DFT results

Ti2BeB3 (Pmm2), (112) surface; r2SCAN; surface energy: 3.28 J/m2
Rh3BSb (P63/m, #176), (10-11) facet; r2SCAN; surface energy: 1.58 J/m2
Mg16OS15 (I-43m, #217), (1 1 0) facet; r2SCAN; surface energy: 0.66 J/m2
defect chalcopyrite mercury gallium selenide, (1 0 1) facet; r²SCAN+rVV10; surface energy: 0.52 J/m2